Simulation summary

At the transition-state theory on rev-vdW-DF2//r2SCAN+rVV10 level, the reaction MoOCl4 → MoOCl4* (with its Mo=O added across a bond of the surface's Si, which opens) on SiO2 (amorphous, Si-CH3 surface density 4.1/nm²) (1.45 nm² supercell, gas pressure 10 Pa) (remark: this method missed its lab check on sticking probabilities; an unconfirmed saddle; may include the release of crowding strain; one patch of a glass that a learned potential made; the product can fall back, so it assumes a further step that takes 1 s; the slab may have a lower form; with estimated vibrations) shows a log10(r_net / s⁻¹) per site at 150 °C, competing reactions neglected of -19.6, a log10(r_net / s⁻¹) per site at 250 °C, competing reactions neglected of -18.4, a log10(r_net / s⁻¹) per site at 350 °C, competing reactions neglected of -17.6 and a log10(r_net / s⁻¹) per site at 450 °C, competing reactions neglected of -17.0.